DFT results

[DFT-r2SCAN] CuAl2-type iron digermanide, Ta dopant on a Ge site, 1 in 16: DOS within ~0.4 eV of E_F = 0.417 states/eV per atom, spin polarization near the Fermi level = -4.90 %, total spin moment per cell = 13.15 μ_B, maximum local spin moment = 2.089 μ_B